First-principles data

wurtzite AlN, Li substituting for Al paired with S substituting for N, minimum-energy configuration at every charge state
functional: hybrid DFT (HSE06)
remark: not checked against measurements
shift of the defect formation energy on -1.5% hydrostatic volume change, q = -1, Fermi level pinned at the valence band maximum: 251 meV
shift of the defect formation energy on +1.5% hydrostatic volume change, q = -1, Fermi level pinned at the valence band maximum: -253 meV
strain-induced shift in formation energy under -2% in-plane biaxial strain on (001), q = -1, E_F = E_VBM: 675 meV
strain-induced shift in formation energy under +2% in-plane biaxial strain on (001), q = -1, E_F = E_VBM: -732 meV
formation energy at -1% strain under [100] uniaxial stress relative to the unstrained crystal, charge state -1, energetically most favourable orientation, Fermi level at the valence band maximum: 123 meV
formation energy at +1% strain under [100] uniaxial stress relative to the unstrained crystal, charge state -1, energetically most favourable orientation, Fermi level at the valence band maximum: -138 meV

diamond-cubic Ge, S substitutional paired with F at an interstitial site, minimum-energy configuration at every charge state
functional: hybrid DFT (HSE06)
shift of the defect formation energy on -1.5% hydrostatic volume change, q = +1, Fermi level pinned at the valence band maximum: 83 meV
shift of the defect formation energy on +1.5% hydrostatic volume change, q = +1, Fermi level pinned at the valence band maximum: -83 meV
strain-induced change in formation energy of the defect in charge state +1 with the Fermi level at the valence band maximum, most favourable orientation, (001) biaxial strain of -2%: 233 meV
strain-induced change in formation energy of the defect in charge state +1 with the Fermi level at the valence band maximum, most favourable orientation, (001) biaxial strain of +2%: 23 meV
formation energy at -1% strain under [110] uniaxial stress relative to the unstrained crystal, charge state +1, energetically most favourable orientation, Fermi level at the valence band maximum: 87 meV
formation energy at +1% strain under [110] uniaxial stress relative to the unstrained crystal, charge state +1, energetically most favourable orientation, Fermi level at the valence band maximum: -9 meV

cubic GaP, Si substituting for Ga paired with a Ga-site vacancy, minimum-energy configuration at every charge state
functional: hybrid DFT (HSE06)
remark: the spin is unsure; not checked against measurements
change in defect formation energy at -1.5% volumetric strain under hydrostatic deformation, charge state 0: -118 meV
change in defect formation energy at +1.5% volumetric strain under hydrostatic deformation, charge state 0: 92 meV
ΔE_f at -2% biaxial strain in the (001) plane, lowest-energy defect orientation, q = 0: -308 meV
ΔE_f at +2% biaxial strain in the (001) plane, lowest-energy defect orientation, q = 0: 31 meV
change in defect formation energy at -1% strain under uniaxial stress along [110] for charge state 0, most favorable orientation: -74 meV
change in defect formation energy at +1% strain under uniaxial stress along [110] for charge state 0, most favorable orientation: -15 meV

4H-CSi (space group No. 186), As substituting for Si paired with P substituting for Si, minimum-energy configuration at every charge state
functional: hybrid DFT (HSE06)
remark: not checked against measurements
change in defect formation energy at -1.5% volumetric strain under hydrostatic deformation, charge state 0: 116 meV
change in defect formation energy at +1.5% volumetric strain under hydrostatic deformation, charge state 0: -117 meV
formation energy at -2% (001) biaxial strain relative to the unstrained crystal, q = 0: 225 meV
formation energy at +2% (001) biaxial strain relative to the unstrained crystal, q = 0: -372 meV
change in defect formation energy at -1% strain under uniaxial stress along [100] for charge state 0, most favorable orientation: -8 meV
change in defect formation energy at +1% strain under uniaxial stress along [100] for charge state 0, most favorable orientation: -108 meV

HfO4Zr (space group No. 7), Al substituting for Zr paired with La substituting for Zr, atomically ordered alloy, global-minimum geometry for each charge state q
functional: hybrid DFT (HSE06)
remark: not checked against measurements
shift of the defect formation energy on -1.5% hydrostatic volume change, q = -2, Fermi level pinned at the valence band maximum: 190 meV
shift of the defect formation energy on +1.5% hydrostatic volume change, q = -2, Fermi level pinned at the valence band maximum: -192 meV
strain-induced shift in formation energy under -2% in-plane biaxial strain on (001), q = -2, E_F = E_VBM: 224 meV
strain-induced shift in formation energy under +2% in-plane biaxial strain on (001), q = -2, E_F = E_VBM: -331 meV
formation energy relative to the unstrained crystal at -1% strain under [100] uniaxial stress, charge -2, Fermi energy at the valence band edge: -2 meV
formation energy relative to the unstrained crystal at +1% strain under [100] uniaxial stress, charge -2, Fermi energy at the valence band edge: -9 meV

wurtzite GaN (space group No. 186), Be substituting for Ga paired with Be substituting for Ga, minimum-energy configuration at every charge state
functional: hybrid DFT (HSE06)
remark: not checked against measurements
shift of the defect formation energy on -1.5% hydrostatic volume change, q = -1, Fermi level pinned at the valence band maximum: -201 meV
shift of the defect formation energy on +1.5% hydrostatic volume change, q = -1, Fermi level pinned at the valence band maximum: 184 meV
strain-induced shift in formation energy under -2% in-plane biaxial strain on (001), q = -1, E_F = E_VBM: -613 meV
strain-induced shift in formation energy under +2% in-plane biaxial strain on (001), q = -1, E_F = E_VBM: 394 meV
formation energy at -1% strain under [100] uniaxial stress relative to the unstrained crystal, charge state -1, energetically most favourable orientation, Fermi level at the valence band maximum: -139 meV
formation energy at +1% strain under [100] uniaxial stress relative to the unstrained crystal, charge state -1, energetically most favourable orientation, Fermi level at the valence band maximum: 58 meV

monoclinic HfO2, In substituting for Hf paired with In substituting for Hf, minimum-energy configuration at every charge state
functional: hybrid DFT (HSE06)
remark: the pair may not be bound; not checked against measurements
shift of the defect formation energy on -1.5% hydrostatic volume change, q = -2, Fermi level pinned at the valence band maximum: 161 meV
shift of the defect formation energy on +1.5% hydrostatic volume change, q = -2, Fermi level pinned at the valence band maximum: -140 meV
strain-induced shift in formation energy under -2% in-plane biaxial strain on (001), q = -2, E_F = E_VBM: 354 meV
strain-induced shift in formation energy under +2% in-plane biaxial strain on (001), q = -2, E_F = E_VBM: -298 meV
formation energy relative to the unstrained crystal at -1% strain under [100] uniaxial stress, charge -2, Fermi energy at the valence band edge: 114 meV
formation energy relative to the unstrained crystal at +1% strain under [100] uniaxial stress, charge -2, Fermi energy at the valence band edge: -116 meV

diamond cubic Si (space group No. 227), Bi substitutional paired with N at an interstitial site, minimum-energy configuration at every charge state
functional: hybrid DFT (HSE06)
shift of the defect formation energy on -1.5% hydrostatic volume change, q = +2, Fermi level pinned at the valence band maximum: 208 meV
shift of the defect formation energy on +1.5% hydrostatic volume change, q = +2, Fermi level pinned at the valence band maximum: -202 meV
strain-induced change in formation energy of the defect in charge state +2 with the Fermi level at the valence band maximum, most favourable orientation, (001) biaxial strain of -2%: 191 meV
strain-induced change in formation energy of the defect in charge state +2 with the Fermi level at the valence band maximum, most favourable orientation, (001) biaxial strain of +2%: -180 meV
formation energy at -1% strain under [110] uniaxial stress relative to the unstrained crystal, charge state +2, energetically most favourable orientation, Fermi level at the valence band maximum: 78 meV
formation energy at +1% strain under [110] uniaxial stress relative to the unstrained crystal, charge state +2, energetically most favourable orientation, Fermi level at the valence band maximum: -64 meV

C (space group Fd-3m), Mg on C's site next to a vacancy of C, in its lowest form at each charge
functional: hybrid DFT (HSE06)
remark: the spin is unsure
shift of the defect formation energy on -1.5% hydrostatic volume change, q = -1, Fermi level pinned at the valence band maximum: 270 meV
shift of the defect formation energy on +1.5% hydrostatic volume change, q = -1, Fermi level pinned at the valence band maximum: -274 meV
strain-induced change in formation energy of the defect in charge state -1 with the Fermi level at the valence band maximum, most favourable orientation, (001) biaxial strain of -2%: 245 meV
strain-induced change in formation energy of the defect in charge state -1 with the Fermi level at the valence band maximum, most favourable orientation, (001) biaxial strain of +2%: -1106 meV
formation energy at -1% strain under [110] uniaxial stress relative to the unstrained crystal, charge state -1, energetically most favourable orientation, Fermi level at the valence band maximum: 39 meV
formation energy at +1% strain under [110] uniaxial stress relative to the unstrained crystal, charge state -1, energetically most favourable orientation, Fermi level at the valence band maximum: -359 meV

B3 AlAs, O substituting for As paired with Si substituting for Al, minimum-energy configuration at every charge state
functional: hybrid DFT (HSE06)
remark: not checked against measurements
change in defect formation energy at -1.5% volumetric strain under hydrostatic deformation, charge state 0: -198 meV
change in defect formation energy at +1.5% volumetric strain under hydrostatic deformation, charge state 0: 187 meV
ΔE_f at +2% biaxial strain in the (001) plane, lowest-energy defect orientation, q = 0: 234 meV
change in defect formation energy at -1% strain under uniaxial stress along [110] for charge state 0, most favorable orientation: -132 meV
change in defect formation energy at +1% strain under uniaxial stress along [110] for charge state 0, most favorable orientation: -5 meV

monoclinic O2Zr (space group No. 14), N substituting for O paired with Nb substituting for Zr, minimum-energy configuration at every charge state
functional: hybrid DFT (HSE06)
remark: the supercell may bias an open shell's anisotropy; not checked against measurements
shift of the defect formation energy on -1.5% hydrostatic volume change, q = -1, Fermi level pinned at the valence band maximum: 13 meV
shift of the defect formation energy on +1.5% hydrostatic volume change, q = -1, Fermi level pinned at the valence band maximum: 15 meV
strain-induced shift in formation energy under -2% in-plane biaxial strain on (001), q = -1, E_F = E_VBM: 80 meV
strain-induced shift in formation energy under +2% in-plane biaxial strain on (001), q = -1, E_F = E_VBM: -18 meV
formation energy relative to the unstrained crystal at -1% strain under [100] uniaxial stress, charge -1, Fermi energy at the valence band edge: 32 meV
formation energy relative to the unstrained crystal at +1% strain under [100] uniaxial stress, charge -1, Fermi energy at the valence band edge: -26 meV

wurtzite ZnO (space group P63mc), Ag on Zn's site next to Li on Zn's site, in its lowest form at each charge
functional: hybrid DFT (HSE06)
remark: not checked against measurements
change in defect formation energy at -1.5% volumetric strain under hydrostatic deformation, charge state 0: 50 meV
change in defect formation energy at +1.5% volumetric strain under hydrostatic deformation, charge state 0: -58 meV
formation energy at -2% (001) biaxial strain relative to the unstrained crystal, q = 0: 125 meV
formation energy at +2% (001) biaxial strain relative to the unstrained crystal, q = 0: -177 meV
change in defect formation energy at -1% strain under uniaxial stress along [100] for charge state 0, most favorable orientation: 0 meV
change in defect formation energy at +1% strain under uniaxial stress along [100] for charge state 0, most favorable orientation: -50 meV

β-N4Si3, C substituting for Si paired with Ge substituting for Si, minimum-energy configuration at every charge state
functional: hybrid DFT (HSE06)
remark: the supercell may bias an open shell's anisotropy; a charge isn't stable at this strain; not checked against measurements
shift of the defect formation energy on -1.5% hydrostatic volume change, q = -1, Fermi level pinned at the valence band maximum: -4 meV
strain-induced shift in formation energy under +2% in-plane biaxial strain on (001), q = -1, E_F = E_VBM: 246 meV

alpha-quartz O2Si, B substituting for Si paired with Mg substituting for Si, minimum-energy configuration at every charge state
functional: hybrid DFT (HSE06)
remark: the supercell may bias an open shell's anisotropy; not checked against measurements
change in defect formation energy at -1.5% volumetric strain under hydrostatic deformation, charge state 0: -3 meV
change in defect formation energy at +1.5% volumetric strain under hydrostatic deformation, charge state 0: 6 meV
formation energy at -2% (001) biaxial strain relative to the unstrained crystal, q = 0: -3 meV
formation energy at +2% (001) biaxial strain relative to the unstrained crystal, q = 0: 8 meV
change in defect formation energy at -1% strain under uniaxial stress along [100] for charge state 0, most favorable orientation: -57 meV
change in defect formation energy at +1% strain under uniaxial stress along [100] for charge state 0, most favorable orientation: -46 meV

alpha-Al2O3, Os substituting for Al, minimum-energy configuration at every charge state
functional: hybrid DFT (HSE06)
remark: the supercell may bias an open shell's anisotropy; not checked against measurements
shift of the defect formation energy on -1.5% hydrostatic volume change, q = +1, Fermi level pinned at the valence band maximum: 179 meV
shift of the defect formation energy on +1.5% hydrostatic volume change, q = +1, Fermi level pinned at the valence band maximum: -170 meV
strain-induced shift in formation energy under -2% in-plane biaxial strain on (001), q = +1, E_F = E_VBM: 418 meV
strain-induced shift in formation energy under +2% in-plane biaxial strain on (001), q = +1, E_F = E_VBM: -200 meV
formation energy at -1% strain under [100] uniaxial stress relative to the unstrained crystal, charge state +1, energetically most favourable orientation, Fermi level at the valence band maximum: 58 meV
formation energy at +1% strain under [100] uniaxial stress relative to the unstrained crystal, charge state +1, energetically most favourable orientation, Fermi level at the valence band maximum: -44 meV

CaF2 (space group Fm-3m), interstitial F next to interstitial F, in its lowest form at each charge
functional: hybrid DFT (HSE06)
remark: the spin is unsure; the supercell may bias an open shell's anisotropy; not checked against measurements
shift of the defect formation energy on -1.5% hydrostatic volume change, q = +1, Fermi level pinned at the valence band maximum: 164 meV
shift of the defect formation energy on +1.5% hydrostatic volume change, q = +1, Fermi level pinned at the valence band maximum: -161 meV
strain-induced change in formation energy of the defect in charge state +1 with the Fermi level at the valence band maximum, most favourable orientation, (001) biaxial strain of -2%: 370 meV
strain-induced change in formation energy of the defect in charge state +1 with the Fermi level at the valence band maximum, most favourable orientation, (001) biaxial strain of +2%: -220 meV
formation energy at -1% strain under [110] uniaxial stress relative to the unstrained crystal, charge state +1, energetically most favourable orientation, Fermi level at the valence band maximum: 36 meV
formation energy at +1% strain under [110] uniaxial stress relative to the unstrained crystal, charge state +1, energetically most favourable orientation, Fermi level at the valence band maximum: -37 meV

zinc blende CdTe (space group No. 216), Sn substituting for Cd, minimum-energy configuration at every charge state
functional: hybrid DFT (HSE06)
remark: not checked against measurements
shift of the defect formation energy on -1.5% hydrostatic volume change, q = +1, Fermi level pinned at the valence band maximum: 63 meV
shift of the defect formation energy on +1.5% hydrostatic volume change, q = +1, Fermi level pinned at the valence band maximum: -60 meV
strain-induced shift in formation energy under -2% in-plane biaxial strain on (001), q = +1, E_F = E_VBM: 109 meV
strain-induced shift in formation energy under +2% in-plane biaxial strain on (001), q = +1, E_F = E_VBM: 31 meV
formation energy relative to the unstrained crystal at -1% strain under [110] uniaxial stress, charge +1, Fermi energy at the valence band edge: 52 meV
formation energy relative to the unstrained crystal at +1% strain under [110] uniaxial stress, charge +1, Fermi energy at the valence band edge: 8 meV

C-type O3Y2, Ge substituting for Y paired with N substituting for O, minimum-energy configuration at every charge state
functional: hybrid DFT (HSE06)
remark: the supercell may bias an open shell's anisotropy; not checked against measurements
shift of the defect formation energy on -1.5% hydrostatic volume change, q = +1, Fermi level pinned at the valence band maximum: -118 meV
shift of the defect formation energy on +1.5% hydrostatic volume change, q = +1, Fermi level pinned at the valence band maximum: 104 meV
strain-induced change in formation energy of the defect in charge state +1 with the Fermi level at the valence band maximum, most favourable orientation, (001) biaxial strain of -2%: -237 meV
strain-induced change in formation energy of the defect in charge state +1 with the Fermi level at the valence band maximum, most favourable orientation, (001) biaxial strain of +2%: 129 meV
formation energy at -1% strain under [110] uniaxial stress relative to the unstrained crystal, charge state +1, energetically most favourable orientation, Fermi level at the valence band maximum: -63 meV
formation energy at +1% strain under [110] uniaxial stress relative to the unstrained crystal, charge state +1, energetically most favourable orientation, Fermi level at the valence band maximum: 6 meV

cubic O3Sc2 (space group No. 206), F substituting for O paired with F substituting for O, minimum-energy configuration at every charge state
functional: hybrid DFT (HSE06)
remark: the pair may not be bound; not checked against measurements
shift of the defect formation energy on -1.5% hydrostatic volume change, q = +2, Fermi level pinned at the valence band maximum: 54 meV
shift of the defect formation energy on +1.5% hydrostatic volume change, q = +2, Fermi level pinned at the valence band maximum: -56 meV
strain-induced change in formation energy of the defect in charge state +2 with the Fermi level at the valence band maximum, most favourable orientation, (001) biaxial strain of -2%: 185 meV
strain-induced change in formation energy of the defect in charge state +2 with the Fermi level at the valence band maximum, most favourable orientation, (001) biaxial strain of +2%: 65 meV
formation energy at -1% strain under [110] uniaxial stress relative to the unstrained crystal, charge state +2, energetically most favourable orientation, Fermi level at the valence band maximum: 32 meV
formation energy at +1% strain under [110] uniaxial stress relative to the unstrained crystal, charge state +2, energetically most favourable orientation, Fermi level at the valence band maximum: 5 meV

bixbyite In2O3, Mg substituting for In paired with W substituting for In, minimum-energy configuration at every charge state
functional: hybrid DFT (HSE06)
remark: not checked against measurements
shift of the defect formation energy on -1.5% hydrostatic volume change, q = +2, Fermi level pinned at the valence band maximum: -94 meV
shift of the defect formation energy on +1.5% hydrostatic volume change, q = +2, Fermi level pinned at the valence band maximum: 82 meV
strain-induced change in formation energy of the defect in charge state +2 with the Fermi level at the valence band maximum, most favourable orientation, (001) biaxial strain of -2%: -101 meV
strain-induced change in formation energy of the defect in charge state +2 with the Fermi level at the valence band maximum, most favourable orientation, (001) biaxial strain of +2%: 134 meV
formation energy at -1% strain under [110] uniaxial stress relative to the unstrained crystal, charge state +2, energetically most favourable orientation, Fermi level at the valence band maximum: -19 meV
formation energy at +1% strain under [110] uniaxial stress relative to the unstrained crystal, charge state +2, energetically most favourable orientation, Fermi level at the valence band maximum: 12 meV

tetragonal rutile O2Sn, Ta substituting for Sn paired with Zn substituting for Sn, minimum-energy configuration at every charge state
functional: hybrid DFT (HSE06)
remark: not checked against measurements
shift of the defect formation energy on -1.5% hydrostatic volume change, q = -1, Fermi level pinned at the valence band maximum: -5 meV
shift of the defect formation energy on +1.5% hydrostatic volume change, q = -1, Fermi level pinned at the valence band maximum: 0 meV
strain-induced shift in formation energy under -2% in-plane biaxial strain on (001), q = -1, E_F = E_VBM: 33 meV
strain-induced shift in formation energy under +2% in-plane biaxial strain on (001), q = -1, E_F = E_VBM: -53 meV
formation energy at -1% strain under [100] uniaxial stress relative to the unstrained crystal, charge state -1, energetically most favourable orientation, Fermi level at the valence band maximum: 6 meV
formation energy at +1% strain under [100] uniaxial stress relative to the unstrained crystal, charge state -1, energetically most favourable orientation, Fermi level at the valence band maximum: -2 meV

monoclinic Ga2O3, Ca substituting for Ga paired with F substituting for O, minimum-energy configuration at every charge state
functional: hybrid DFT (HSE06)
remark: the supercell may bias an open shell's anisotropy; not checked against measurements
shift of the defect formation energy on -1.5% hydrostatic volume change, q = +1, Fermi level pinned at the valence band maximum: 232 meV
shift of the defect formation energy on +1.5% hydrostatic volume change, q = +1, Fermi level pinned at the valence band maximum: -240 meV
strain-induced shift in formation energy under +2% in-plane biaxial strain on (001), q = +1, E_F = E_VBM: -380 meV
formation energy relative to the unstrained crystal at -1% strain under [100] uniaxial stress, charge +1, Fermi energy at the valence band edge: 50 meV
formation energy relative to the unstrained crystal at +1% strain under [100] uniaxial stress, charge +1, Fermi energy at the valence band edge: -48 meV

sinoite (N2OSi2), B substituting for Si paired with a N-site vacancy, minimum-energy configuration at every charge state
functional: hybrid DFT (HSE06)
remark: the pair may not be bound; not checked against measurements
shift of the defect formation energy on -1.5% hydrostatic volume change, q = -2, Fermi level pinned at the valence band maximum: 54 meV
shift of the defect formation energy on +1.5% hydrostatic volume change, q = -2, Fermi level pinned at the valence band maximum: -48 meV
strain-induced shift in formation energy under +2% in-plane biaxial strain on (001), q = -2, E_F = E_VBM: -107 meV
formation energy relative to the unstrained crystal at -1% strain under [100] uniaxial stress, charge -2, Fermi energy at the valence band edge: 46 meV
formation energy relative to the unstrained crystal at +1% strain under [100] uniaxial stress, charge -2, Fermi energy at the valence band edge: -66 meV

rhombohedral perovskite AlLaO3, Hf substituting for Al paired with a La-site vacancy, minimum-energy configuration at every charge state
functional: hybrid DFT (HSE06)
remark: rough, as the host's stress is far from linear; the supercell may bias an open shell's anisotropy; not checked against measurements
shift of the defect formation energy on -1.5% hydrostatic volume change, q = -1, Fermi level pinned at the valence band maximum: 271 meV
shift of the defect formation energy on +1.5% hydrostatic volume change, q = -1, Fermi level pinned at the valence band maximum: -263 meV
strain-induced shift in formation energy under +2% in-plane biaxial strain on (001), q = -1, E_F = E_VBM: -559 meV
formation energy at -1% strain under [100] uniaxial stress relative to the unstrained crystal, charge state -1, energetically most favourable orientation, Fermi level at the valence band maximum: -68 meV

zinc-blende GaSb (space group F-43m), Ti on Ga's site, in its lowest form at each charge
functional: hybrid DFT (HSE06)
remark: not checked against measurements
shift of the defect formation energy on -1.5% hydrostatic volume change, q = -1, Fermi level pinned at the valence band maximum: 48 meV
shift of the defect formation energy on +1.5% hydrostatic volume change, q = -1, Fermi level pinned at the valence band maximum: -48 meV
strain-induced change in formation energy of the defect in charge state -1 with the Fermi level at the valence band maximum, most favourable orientation, (001) biaxial strain of -2%: -23 meV
strain-induced change in formation energy of the defect in charge state -1 with the Fermi level at the valence band maximum, most favourable orientation, (001) biaxial strain of +2%: -227 meV
formation energy at -1% strain under [110] uniaxial stress relative to the unstrained crystal, charge state -1, energetically most favourable orientation, Fermi level at the valence band maximum: -44 meV
formation energy at +1% strain under [110] uniaxial stress relative to the unstrained crystal, charge state -1, energetically most favourable orientation, Fermi level at the valence band maximum: -54 meV

MgO (space group Fm-3m), Na on Mg's site next to Ti on Mg's site, in its lowest form at each charge
functional: hybrid DFT (HSE06)
remark: the supercell may bias an open shell's anisotropy; not checked against measurements
change in defect formation energy at -1.5% volumetric strain under hydrostatic deformation, charge state 0: 95 meV
change in defect formation energy at +1.5% volumetric strain under hydrostatic deformation, charge state 0: -92 meV
ΔE_f at -2% biaxial strain in the (001) plane, lowest-energy defect orientation, q = 0: 153 meV
ΔE_f at +2% biaxial strain in the (001) plane, lowest-energy defect orientation, q = 0: -195 meV
change in defect formation energy at -1% strain under uniaxial stress along [110] for charge state 0, most favorable orientation: 31 meV
change in defect formation energy at +1% strain under uniaxial stress along [110] for charge state 0, most favorable orientation: -50 meV

zinc blende AsGa, Rh at an interstitial site, minimum-energy configuration at every charge state
functional: hybrid DFT (HSE06)
change in defect formation energy at -1.5% volumetric strain under hydrostatic deformation, charge state 0: 66 meV
change in defect formation energy at +1.5% volumetric strain under hydrostatic deformation, charge state 0: -62 meV
ΔE_f at -2% biaxial strain in the (001) plane, lowest-energy defect orientation, q = 0: -40 meV
ΔE_f at +2% biaxial strain in the (001) plane, lowest-energy defect orientation, q = 0: -172 meV
change in defect formation energy at -1% strain under uniaxial stress along [110] for charge state 0, most favorable orientation: -18 meV
change in defect formation energy at +1% strain under uniaxial stress along [110] for charge state 0, most favorable orientation: -41 meV